Calculated properties

trigonal Al3As2GaSb2 (P3m1, No. 156), (11-20) surface, 8.3 Å film; PET-OMAD-S (machine-learned potential); E_surf: 0.52 J m⁻²
SrW2O6 (C2/m), (010) surface, 8.8 Å film; GGA-PBEsol; E_surf: 0.99 J m⁻²
orthorhombic MoPdPt (Imm2, No. 44), (010) surface, 9.8 Å film; PET-OMAD-S (machine-learned potential); E_surf: 2.75 J m⁻²
orthorhombic ordered HgSe0.5Te0.5 (Pmn2_1, No. 31), (010) surface, 9.0 Å film; GGA-PBEsol; E_surf: 0.17 J m⁻²
tetragonal IrTa8 (I4/mmm, No. 139), (110) surface, 13.7 Å film; HSE12s (remark: doubtful: it includes the strain energy of another functional's geometry); E_surf: 2.95 J m⁻²
NbPt3Al2 (P4/mmm), (101) surface, 8.2 Å film; HSE (remark: doubtful: it includes the strain energy of another functional's geometry); E_surf: 1.93 J m⁻²
orthorhombic MgRhSi2 (Cmcm, No. 63), (010) surface, 17.9 Å film; HSE (remark: doubtful: it includes the strain energy of another functional's geometry); E_surf: 1.23 J m⁻²
double perovskite Ba2INaO6, (110) surface, 8.8 Å film; PBEsol+D3 (remark: doubtful: it includes the strain energy of another functional's geometry); E_surf: 1.11 J m⁻²
tetragonal MnPPd (P4/nmm, No. 129), (100) surface, 3.6 Å film; PBEsol+SOC (remark: doubtful: it includes the strain energy of another functional's geometry); E_surf: 1.73 J m⁻²
tetragonal Mo6Ta (I4/mmm, No. 139), (100) surface, 7.9 Å film; r²SCAN; E_surf: 3.63 J m⁻²
orthorhombic MgPd6Zn5 (Cmmm, No. 65), (010) surface, 12.3 Å film; GGA-PBEsol; E_surf: 1.62 J m⁻²
rhombohedral AuH2Li (R-3m, No. 166), (11-20) surface, 14.1 Å film; HSE; E_surf: 0.29 J m⁻²
trigonal CrMo2N4Ru (P-3m1, No. 164), (10-10) surface, 7.3 Å film; r²SCAN (remark: doubtful: the reference from which the result counts may be unsound); E_surf: 1.44 J m⁻²
trigonal GeTe2Y3 (P-3m1, No. 164), (11-20) surface, 8.5 Å film; HSE (remark: doubtful: it includes the strain energy of another functional's geometry); E_surf: 1.04 J m⁻²
tetragonal CoPtW2 (I4/mmm, No. 139), (100) surface, 3.8 Å film; HSE (remark: doubtful: it includes the strain energy of another functional's geometry); E_surf: 3.03 J m⁻²
tetragonal Pd4Te (P-42_1c, No. 114), (110) surface, 11.4 Å film; HSE (remark: doubtful: it includes the strain energy of another functional's geometry); E_surf: 1.11 J m⁻²
rhombohedral Ga4Mn3 (R-3m, No. 166), (0001) surface, 19.5 Å film; GGA-PBEsol; E_surf: 1.51 J m⁻²
hexagonal CSY2 (P6_3/mmc, No. 194), (11-20) surface, 5.5 Å film; r²SCAN; E_surf: 1.75 J m⁻²
Ca2LaSbO6 (P21/c), (001) surface, 4.1 Å film; HISS+SOC (remark: doubtful: it includes the strain energy of another functional's geometry); E_surf: 1.57 J m⁻²
orthorhombic Co3FeGe (Cmcm, No. 63), (110) surface, 7.6 Å film; SevenNet-l3i5 (machine-learned potential); E_surf: 2.03 J m⁻²
orthorhombic CsGaP (Immm, No. 71), (100) surface, 3.8 Å film; r²SCAN; E_surf: 0.48 J m⁻²
Al2BAs3 (Imm2), (010) surface, 5.7 Å film; r²SCAN; E_surf: 1.15 J m⁻²
monoclinic HfMo2Ta6 (C2/m, No. 12), (100) surface, 9.8 Å film; HSE (remark: doubtful: it includes the strain energy of another functional's geometry); E_surf: 3.27 J m⁻²
hexagonal AsOsZr (P-62m, No. 189), (10-10) surface, 17.0 Å film; PET-OMAD-S (machine-learned potential); E_surf: 2.19 J m⁻²